First-principles data

AlCo<sub>2</sub>Mn in Pm-3m by PET-OMat-S (machine-learned potential) => volume 11.6 Å³/atom